Computed values

formula & space group & case & method & remark & result \\
\hline
CoLa & P63/mmc & substitutional iridium on the cobalt site, 1 of 16 replaced & SevenNet-l3i5 (machine-learned potential) & - & ΔE_sub -1.26 eV \\
InAlAs2 & Amm2 & Pb substituting for In (8-fold site), 1 in 12 & r2SCAN & - & a 16.30 Å; lattice parameter b 5.289 Å; c-axis lattice parameter 5.994 Å; ⟨d⟩ from the doped site to its 8 NNs 3.231 Å; atomic volume change ΔΩ/Ω0 1.457 % \\
O4V2Zn & I41/amd & substitutional cadmium on the zinc site, 1 of 4 replaced & r2SCAN & not the ground state & a 5.998 Å; c-axis lattice parameter 8.391 Å; ⟨d⟩ from the doped site to its 4 NNs 2.129 Å; atomic volume change ΔΩ/Ω0 2.740 % \\
Al3Ga4N5P2 & Cm & neutral nitrogen monovacancy (site 5 of 5), 28-atom simulation cell, with respect to the elemental phases & SOGGA & doubtful: it includes the strain energy of another functional's geometry & defect formation energy 3.11 eV \\
uranyl metaborate (UB2O6) & C2/c & - & rVV10 & doubtful: differences from other cells or methods may come from unequal k-meshes, smearings or other settings & directionally averaged hole effective mass (harmonic mean) 5.444 m0 \\
spinel GeCu2O4 & I41/amd & Zn substituting for Cu, 1 in 8 & HISS & not the ground state & computed maximum bandgap in the neighbourhood of the Fermi energy 4.182 eV; computed highest occupied to lowest unoccupied eigenvalue gap 4.182 eV; net spin magnetisation per cell 7 μ_B; maximum local spin moment 0.794 μ_B \\
CdNaRbSe2 & Cccm & - & PBEsol & - & directionally averaged hole effective mass (harmonic mean) 0.486 m0; GH 7.36 GPa; Hill Young's modulus EH 19.47 GPa; ω_max(Γ) of the simulation cell 228.2 cm⁻¹; Hill-averaged Poisson ratio 0.323; longitudinal wave speed cL in a polycrystal 2.558 km s⁻¹ \\
Nb2As3 & C2/m & - & PBEsol & - & mean atomic volume 18.6 Å^3/atom \\
Ta4Nb & I4/m & (001) surface, 11.5 Å film & HSE06 & - & DOS within ~0.2 eV of EF 0.769 states/eV per atom \\
N6Sc5Zr & C2/m & (010)-oriented surface, film 14.3 angstroms in thickness & PBEsol & - & DOS within ~0.2 eV of EF 0.150 states/eV per atom \\
CaRh2Ge2 & I4/mmm & neutral Ge interstitial, 25-atom cell, from the pure elements & MACE-MPA-0 (machine-learned potential) & - & defect formation energy 2.93 eV \\
CsCl-type InRh & - & - & MS-PBEl & - & DOS within ~0.4 eV of EF 0.505 states/eV per atom \\
AsI6MnTl & P312 & (11-20)-oriented surface, film 3.7 angstroms in thickness & r2SCAN & - & ionisation energy 6.10 eV \\
As5In6Sb & P-1 & neutral interstitial lithium atom, 24-atom simulation cell, with respect to the elemental phases & r2SCAN & doubtful: it includes the strain energy of another functional's geometry & defect formation energy -0.68 eV \\
Co5Fe3 & P3m1 & - & PBEsol & - & DOS within ~0.4 eV of EF 1.353 states/eV per atom; DOS spin polarization near EF -8.01 %; maximum local spin moment 2.092 μ_B \\
GeTi5 & Cmmm & - & r2SCAN & - & DOS within ~0.4 eV of EF 1.134 states/eV per atom \\